Calculations on a ruthenium adatom on nickel (100) with RPBE yield a minimum adatom–Ni distance in the ground-state adsorption geometry of 2.39 Å, an adsorption height at the most stable site, measured from the clean surface's topmost atom of 1.61 Å, a Bader charge in the most favourable adsorption site of -0.03 e and an absolute value of the Hirshfeld-projected spin moment on the adatom, most stable site of 2.15 Bohr magnetons.
With HSE06 on r2SCAN geometries, we obtain for an O atom (bonded to 4 In; 3.27 Å from the defect) at interstitial H (charge +1; as a hydroxyl; nearest metals Zn at 2.7 Å, In at 2.7 Å, In at 2.9 Å, Zn at 3.0 Å and In at 3.2 Å) in non-crystalline In-Zn oxide of metal composition In:Zn = 2:1 (remark: such values missed their lab check; a learned potential made the glass) a NQCC C_Q for ¹⁷O of 0.95 MHz.
Calculations on Cd_{i} in diamond cubic silicon (total magnetic moment 1 μB for q = +1 and 0 μB for q = 0, metastable configuration at q = 0) with DD-r2SCAN (remark: one charge is never the lowest (negative U); such values missed their lab check) yield a vertical emission energy for radiative electron capture at charge state +1 of 0.27 eV, a vertical optical ionization energy, electron to the conduction band, initial charge state 0 of 0.29 eV, a vertical luminescence energy for valence-band hole capture, initial defect charge 0 of 0.86 eV and a vertical valence-band-to-defect transition energy, initial charge +1 of 0.87 eV.
Calculations on the product complex of the gas-phase protolysis Rh(Me-amd)(CO)2 + CH3OH → Rh(CH3O)(CO)2 + HMe-amd (singlet; HMe-amd: N,N'-dimethylacetamidine, Me-amd: N,N'-dimethylacetamidinate) with ωB97X-D3(BJ) yield a distance between the Rh and N atoms whose bond is broken in the reaction of 2.13 Å, a Mayer bond order (MBO) of the Rh–N bond cleaved during the reaction of 0.34, a distance between the H and O atoms whose bond is broken in the reaction of 1.65 Å, a Mayer bond order (MBO) of the H–O bond cleaved during the reaction of 0.16, a d(Rh–O) for the bond formed by the reaction of 2.01 Å and a Mayer bond order for the rhodium–oxygen bond established in the course of the reaction of 0.50.
Calculations on an O atom (bonded to 2 In and 1 Zn at 1.98 to 2.20 Å) in amorphous In-Ga-Zn oxide (In:Ga:Zn = 2:1:1) (defect-free, quenched sample 1) with r2SCAN (remark: such values missed their lab check; a learned potential made the glass) yield a NQCC C_Q for ¹⁷O of 1.86 MHz and a η (EFG) of 0.68.
With r2SCAN, we obtain for a Zn atom (bonded to 4 O; 3.45 Å from the defect) at interstitial H (charge +1; as a hydroxyl; nearest metals In at 2.4 Å, Ga at 2.5 Å, Ga at 2.6 Å, Ga at 2.8 Å and Ga at 3.0 Å) in amorphous In-Ga-Zn oxide (In:Ga:Zn = 1:4:1) (remark: such values missed their lab check; a learned potential made the glass) an electric quadrupole interaction constant C_Q(⁶⁷Zn) of 12.1 MHz and a η (EFG) of 0.87.
With HISS, we obtain for V_O in a-In-Ga-Zn-O (In:Ga:Zn = 3:1:1) (168-atom cell, configuration 4, Fermi energy at the conduction band edge, ½O2 reference) (remark: a learned potential made the glass; not checked against measurements; the highest saddle's energy is only estimated) an E_f + Em (lowest formation energy, long-range migration barrier), q = +2 of 4.11 eV.
Calculations on the ligand transfer F* + Al(CH3)3 → CH3* + AlF(CH3)2, which hands CH3 to a top Y atom (originally bonded to 8 F) on YF3 surface with (010) orientation (1.66 nm^2 surface supercell) with rev-vdW-DF2//r2SCAN+rVV10 (remark: r2SCAN+rVV10 missed its lab check on barriers; a higher saddle may lie on the way; a lower path may exist; the saddle may be that of another motion) yield an activation energy Ea, referenced to the adsorbed state of 1.06 eV, an energy of the TS referenced to the separated reactants of 0.12 eV, a reverse barrier from the adsorbed products of 0.92 eV and an effective barrier including desorption, defined as the largest rise from any state to a later state of 1.70 eV.
With LDA on r2SCAN+rVV10 geometries, we obtain for a freestanding ZrO2 membrane with (-111) faces and 6 cation layers, derived from the monoclinic P21/c polymorph (Gd-doped in the first subsurface cation layer, 2 Gd on Zr sites and 1 oxygen vacancy per 44 Å², unpassivated) (remark: the same calculation in r2SCAN+rVV10 missed its lab check) a ΔE_seg with respect to the film centre (negative favours segregation) of -0.380 eV per Gd.
With r2SCAN (VASP), we obtain for the As vacancy at the (111) coherent twin boundary in gallium arsenide (GaAs) (F-43m, cubic) (rotational twin, defect charge q = +1) (remark: not checked against measurements; uncertain by about 0.005 eV from the potential step across the fault) a dopant segregation energy at the site closest to the fault plane, taken from the side of the polar fault with the lower dopant energy, negative values meaning segregation is favored of -0.042 eV and a minimum segregation energy over sites near the planar fault, for the side of the polar fault on which the defect has the lower energy, negative if bound to the fault of -0.050 eV.
Calculations on a Ta atom (in Cl3Ta; bonded to 3 Cl, and to 2 O of the surface) of the adsorbed product of the step O-H* + O-TaCl4* → (O)2TaCl3* + HCl (earlier: TaCl5 binds at O-H and loses Cl as HCl) on amorphous SiO2 with 4.1 OH groups/nm² (0.69 nm⁻² coverage) with r2SCAN ΔSCF on r2SCAN+rVV10 geometries (remark: its lab check passed, but had no case like this; one small patch, and a learned potential made the glass; the surface is metastable, as it has a lower form; its calibration, in a metal, may not carry over; the product may have lower forms; less sure for a transition metal in a compound) yield a Ta 4f7/2 binding energy (referenced to the vacuum level of the adsorbate-free surface, calibrated to one measured line) of 33.24 eV.
With HSE06 on r2SCAN geometries, we obtain for an In atom (bonded to 6 O at 2.14 to 2.32 Å) in non-crystalline In-Zn oxide of metal composition In:Zn = 1:1 (no defects, quench #4) (remark: such values missed their lab check, which had only other elements; a learned potential made the glass) a C_Q (e²qQ/h) of ¹¹⁵In of -104 MHz.
With ωB97X-D3(BJ), we obtain for the transition state of the gas-phase ligand exchange Rh(hfac)(CO)2 + Al(CH3)3 → Rh(CH3)(CO)2 + Al(hfac)(CH3)2 (singlet path, step 1 of 2; hfac: hexafluoroacetylacetonate) a d(Al–O) for the bond formed by the reaction of 1.97 Å and a Mayer bond order for the aluminum–oxygen bond established in the course of the reaction of 0.35.
With HSE06, we obtain for α-diplatinum silicide (r²SCAN geometry) an areal ballistic conductance for transport normal to the (001) plane of 0.990 ×10¹⁵ S/m², an areal ballistic conductance for transport normal to the (100) plane of 0.480 ×10¹⁵ S/m², an areal ballistic conductance for transport normal to the (110) plane of 0.528 ×10¹⁵ S/m², an areal ballistic conductance for transport normal to the (101) plane of 0.688 ×10¹⁵ S/m² and an areal ballistic conductance for transport normal to the (111) plane of 0.618 ×10¹⁵ S/m².
With rev-vdW-DF2, we obtain for the bond-breaking step that turns adsorbed Al(C2H5)I2 into adsorbed Al(C2H5)I plus iodine adatom on Al/Sc-terminated Al3Sc(111) (remark: this method puts whole depositions too far uphill) an energy change of the surface reaction, each species adsorbed on its own of -0.07 eV.
With r2SCAN on r2SCAN+rVV10 geometries, we obtain for a C atom (in C9H15Pt; bonded to 3 H and Pt; one of 3 alike) of the adsorbed product of the step Pt(MeCp)Me3 → C9H15Pt* + H* (Pt(MeCp)Me3 dissociates at a C-H bond of the ring's methyl) on bare Ru(0001) slab (0.99 nm⁻² coverage) (remark: the product may have lower forms; a charge-transfer final state, so the main line may lie higher) a final-state Bader charge of C, including the core-hole charge of -1.05 e and a change in adsorbate Bader electron population from the ground state to the core-hole state (overestimates electron transfer) of 0.85.
Calculations on Si_{i} in bromellite (beryllium oxide) with HSE06 (remark: a lower state may be missing; not converged with the cell's size; the host's gap may be too narrow; this method missed its lab check) yield an E(-2/-4) - E_VBM of 7.38 eV and an E_CBM - E(-2/-4) of 2.19 eV.
Calculations on CH3O adsorbed on Al-terminated RuAl(100) with optB88-vdW//rev-vdW-DF2 (remark: the same calculation in rev-vdW-DF2 missed its lab check) yield a formation energy E_f with respect to gaseous CH4, H2O and H2 of -0.49 eV.
With HSE06-D3(BJ)//r2SCAN+rVV10, we obtain for the reaction [C6H4N3]* + Ru(tmm)(CO)3 → [C6H4N3]Ru(tmm)(CO)2* + CO (Ru(tmm)(CO)3 = tricarbonyl(trimethylenemethane)ruthenium) at a full inhibitor layer of benzotriazole (bound by benzotriazole + NH2* → C6H4N3* + NH3; 3.4 per nm²), less one molecule per cell, on a-Si3N4 with 4.3 NH2/nm² and 4.3 NH/nm² (simulation cell cross-section 1.16 nm²) (remark: not checked against measurements; its edge-sharing tetrahedra may be unusually reactive; one patch of a glass that a learned potential made; the slab has a lower form) a reaction energy before product desorption, relative to the separated reactants of 0.61 eV and a reaction energy between isolated reactants and isolated products of 0.62 eV.
Calculations on the gas-phase reaction Rh(EtCp)(chd) → Rh(cyclo[CH2CHCHCHCHCH]) + cyclo[C(CH2CH3)CHCH2CHCH] (chd: 1,3-cyclohexadiene) with transition-state theory on ωB97M(2)//PBE0-D3(BJ) with Lindemann falloff (remark: the same calculation in ωB97M-V missed its lab check on main-group rates; the saddle lies below the separated products; a ground state's spin is unsure; a bond opens before this saddle, over an unknown barrier) yield a log10 of the upper limit to the rate constant in s⁻¹ at 300 °C in 100 Pa of N2 of -15.1.
Calculations on the polar Pca2₁ phase of Hf0.5Zr0.5O2 with 18.8 cat.% Sn (σ = 0, Hf13Zr13Sn6O64 SQS (one configuration), monodomain, direction 1 = longest axis, direction 3 = +P defined from the fluorite structure) with r2SCAN+rVV10 (remark: not checked against measurements) yield a d33,f (clamped film, along c) of -7.74 pm/V.
Calculations on the gas-phase reaction Mo(NtBu)2(NMe2)2 + H2 → Mo(NtBu)2H(NMe2) + HNMe2 with r2SCAN-D4//PBE0-D3(BJ) (remark: not checked against measurements) yield a ΔH^‡ at 298 K for one step, referenced to isolated reactants of 113.1 kJ mol⁻¹.
With TASK, we obtain for amorphous In-Zn oxide (In:Zn = 1:2) (remark: a learned potential made the glass; not checked against measurements) an electron effective mass (mean) of 0.251 m0.
With PBEsol, we obtain for a 2-atom rhodium nucleus on clean TiN(111) (Ti-terminated) (most stable configuration found, no reaction with the surface) (remark: the same calculation in r2SCAN+rVV10 missed its lab check; includes a change of the slab's own moment; the slab's magnetism may be an artefact) an island binding energy per atom with respect to well-separated adatoms (> 0 if bound) of 0.05 eV, an E_detach (one atom to an isolated adatom) of 0.10 eV, an energy per atom relative to the bulk metal of -0.46 eV and a mean adsorption energy per atom relative to free atoms (positive = exothermic) of 7.13 eV.